Computed values

* SnZrNiS3 [Cmcm]: r2SCAN+rVV10 magnitude of CQ(Zr) 21.0 MHz, Zr NQR frequency ν_NQR (highest line) 6.20 MHz, Vzz(Sn) -18.9 ×10²¹ V/m², ηQ(Sn) 0.88
* TiCaN2 [Pna21]: r2SCAN magnitude of CQ(Ti) 16.5 MHz, Ti NQR frequency ν_NQR (highest line) 3.52 MHz
* Ga3Sc10Ge3 [P-62m]: r2SCAN magnitude of CQ(Ge) 40.9 MHz, Ge NQR frequency ν_NQR (highest line) 6.82 MHz
* C8H10Cl2MnN4O2 [C2/c]: r2SCAN+rVV10 magnitude of CQ(O) 9.13 MHz, O NQR frequency ν_NQR (highest line) 2.50 MHz, Vzz(Cl) 4.43 ×10²¹ V/m², ηQ(Cl) 0.56, magnitude of CQ(Cl) 8.75 MHz, Cl NQR frequency ν_NQR (highest line) 4.60 MHz